Computed values

amorphous Sb$_{38}$Se$_{62}$ by DFT-r2SCAN => static relative permittivity ε$_{r}$ 22.031
Sr$_{5}$PdAu$_{2}$ (I4/mcm, no. 140) by DFT-r2SCAN => position of the lowest plasmon resonance 4.72 eV, spectral width of the transmission window above the plasmon 0.00 eV
orthorhombic BaAu$_{2}$P$_{4}$ (001)/tetragonal ZrO$_{2}$ (100) interface by r2SCAN+rVV10 with HSE06 band edges => VBO (BaAu$_{2}$P$_{4}$ − ZrO$_{2}$) 3.60 eV, CBO (BaAu$_{2}$P$_{4}$ − ZrO$_{2}$) -1.34 eV
Fe4Pd5Ag (P4/mmm) by r2SCAN + SOC => MCA constant -0.071 MJ/m³, magneto-crystalline anisotropy energy E$_{MCA}$ -0.016 meV per magnetic atom
Y$_{2}$IrSn (P4/mmm, no. 123) by DFT-r2SCAN => main component V$_{zz}$ of the EFG tensor at Ir 8.51 ×10²¹ V/m², η$_{Q}$(Ir) 0.00, abs(C$_{Q}$) for Ir 168 MHz, highest zero-field quadrupole resonance frequency of the Ir nuclei 83.9 MHz
YScCo₂Ge₂ (P3̄m1) by DFT-r2SCAN => magnetic Curie temperature 123 K
Y$_{3}$CuSiS$_{7}$ (P6$_{3}$, no. 173) by r2SCAN + SOC => ratio of a-axis electrical conductivity to relaxation time at 900 K without doping 2e-05 ×10¹⁸ per Ω m s, undoped electrical conductivity over relaxation time along the c axis at 900 K 3e-05 ×10¹⁸ per Ω m s
CdSiSb$_{2}$ (I$\bar{4}$2d, no. 122), silicon-site vacancy by DFT-HSE06 (remark: further charges may be stable) => (0/2−) charge transition level above the VBM 0.61 eV, (0/2−) charge transition level below the CBM 0.33 eV, (2−/3−) charge transition level above the VBM 0.77 eV, (2−/3−) charge transition level below the CBM 0.17 eV
Sc$_{3}$Ir$_{2}$In$_{3}$ (P$\bar{6}$2m, no. 189) by DFT-r2SCAN => abs(C$_{Q}$) for Ir 338 MHz, highest zero-field quadrupole resonance frequency of the Ir nuclei 169 MHz
Ta$_{6}$C$_{3}$N (R3, no. 146) by DFT-r2SCAN => CIELAB chroma C* 5
Y$_{2}$Ir$_{2}$Zn (C2/c, no. 15) by DFT-r2SCAN => main component V$_{zz}$ of the EFG tensor at Ir -33.7 ×10²¹ V/m², η$_{Q}$(Ir) 0.53, abs(C$_{Q}$) for Ir 665 MHz, highest zero-field quadrupole resonance frequency of the Ir nuclei 348 MHz
HgCd$_{5}$O$_{6}$ (C2/m, no. 12) by DFT-r2SCAN => square root of the per-axis mean-square displacement (MSD) of Hg at 0 K 0.033 angstrom, square root of the per-axis mean-square displacement (MSD) of Cd at 0 K 0.037 angstrom, square root of the per-axis mean-square displacement (MSD) of O at 0 K 0.062 angstrom
CsAg$_{2}$Hg$_{2}$F$_{7}$ (I4/mmm, no. 139) by DFT-r2SCAN => main component V$_{zz}$ of the EFG tensor at Hg -6.04 ×10²¹ V/m², η$_{Q}$(Hg) 0.00, abs(C$_{Q}$) for Hg 56.5 MHz, highest zero-field quadrupole resonance frequency of the Hg nuclei 28.3 MHz
AgHfO(PO$_{4}$) (C2/c, no. 15), temp. 300 K by DFT-r2SCAN => percentage contribution of four-phonon processes to the scattering of heat-carrying phonons 19
SrAlRuO$_{6}$ (P312, no. 149) by DFT-r2SCAN => root-mean-square displacement of oxygen along the c axis at 298 K 0.102 angstrom, rms displacement of O perpendicular to c at 298 K 0.099 angstrom
Ba$_{5}$P$_{3}$ (C2/m, no. 12) by r2SCAN+rVV10 => normalized first moment of the occupied Ba 5p projected density of states about the VBM -14.45 eV, normalized first moment of the occupied P 3p projected density of states about the VBM -2.24 eV
BaAu$_{2}$As$_{2}$ (C2/m, no. 12) by DFT-r2SCAN => main component V$_{zz}$ of the EFG tensor at Au -7.84 ×10²¹ V/m², η$_{Q}$(Au) 0.39
AuNbSe$_{2}$ (P6$_{3}$/mmc, no. 194), 197Au Mössbauer spectrum by DFT-r2SCAN => nuclear quadrupole splitting of Au -3.75 mm/s, main component V$_{zz}$ of the EFG tensor at Au -35.3 ×10²¹ V/m², η$_{Q}$(Au) 0.00
Fe$_{2}$Rh$_{6}$Ir (C2/m, no. 12), 193Ir Mössbauer spectrum by DFT-r2SCAN => nuclear quadrupole splitting of Ir 0.82 mm/s, main component V$_{zz}$ of the EFG tensor at Ir 4.95 ×10²¹ V/m², η$_{Q}$(Ir) 0.71
ilmenite-type magnesium metatitanate, at the r²SCAN equilibrium geometry by G0W0@PBE => computed minimum direct band gap 5.69 eV [experiment: band gap 3.7 eV (geikielite)]
Pd$_{4}$AuZn$_{3}$ (P4/mmm, no. 123), 197Au Mössbauer spectrum by DFT-r2SCAN => nuclear quadrupole splitting of Au -1.03 mm/s, main component V$_{zz}$ of the EFG tensor at Au -9.69 ×10²¹ V/m², η$_{Q}$(Au) 0.00
TiVMn$_{2}$ (Fm$\bar{3}$m, no. 225) by DFT-r2SCAN => Poisson's ratio ν 0.14, bulk modulus of elasticity 57.5 GPa, universal anisotropy 1.3
Sr2PtGa3Al4 (P-4m2) by DFT-r2SCAN => shear modulus G 24.0 GPa, modulus of elasticity 64.4 GPa, universal anisotropy 1.0
columbite-type stannic oxide, substitutional carbon on the oxygen site, Δμ at the growth limit of lowest defect ΔH$_{f}$ by r2SCAN with HSE06 band edges => energy of formation for net charge +2 with the electron chemical potential at the VBM -0.37 eV
Fm-3m Cs2TeBr6(111) on Pnma SnS(100) by r2SCAN+rVV10 with HSE06 band edges (remark: this method missed its lab check) => CBO (Cs$_{2}$TeBr$_{6}$ − SnS) -0.43 eV
Ca$_{3}$PtAl$_{3}$Sn$_{2}$ (P$\bar{6}$2m, no. 189) by DFT-r2SCAN => main component V$_{zz}$ of the EFG tensor at Pt -3.04 ×10²¹ V/m², η$_{Q}$(Pt) 0.00
Zr2MnAl3 (P63/mmc) by r2SCAN + SOC => Zr orbital magnetic moment (spin quantization axis along [120]) -0.008 μ_B, Mn orbital magnetic moment (spin quantization axis along [120]) 0.012 μ_B, m$_{orb}$(Zr) for M ∥ a -0.010 μ_B, m$_{orb}$(Mn) for M ∥ a 0.010 μ_B
ZrP$_{2}$S$_{6}$ (P4$_{2}$/m, no. 84), free holes by r2SCAN + SOC => (PF/τ)_max (900 K) 36 ×10¹⁰ W/(m K² s)
tetragonal Cu$_{2}$HgSiTe$_{4}$ (110)/rhombohedral Sb$_{2}$TeSe$_{2}$ (0001) interface by r2SCAN+rVV10 => potential step due to the interface dipole 0.57 eV
NaCu$_{6}$Se$_{4}$ (R$\bar{3}$m, no. 166) by DFT-r2SCAN => position of the lowest plasmon resonance 1.11 eV, spectral width of the transmission window above the plasmon 0.00 eV
Ba$_{2}$Nb$_{2}$O$_{7}$ (Cmc2$_{1}$, no. 36), substitutional vanadium on the niobium site, 4a site (0, 0.34, 0.45), most favorable growth conditions for the defect by r2SCAN with HSE06 band edges => energy of formation for net charge +1 with the electron chemical potential at the VBM -0.09 eV, energy of formation for net charge 0 with the electron chemical potential at the VBM 0.99 eV, energy of formation for net charge -1 with the electron chemical potential at the VBM 4.24 eV, energy of formation for net charge -2 with the electron chemical potential at the VBM 9.23 eV
Zr$_{4}$IrPd (Cmmm, no. 65), 193Ir Mössbauer spectrum by DFT-r2SCAN => nuclear quadrupole splitting of Ir -2.34 mm/s, main component V$_{zz}$ of the EFG tensor at Ir -15.2 ×10²¹ V/m², η$_{Q}$(Ir) 0.05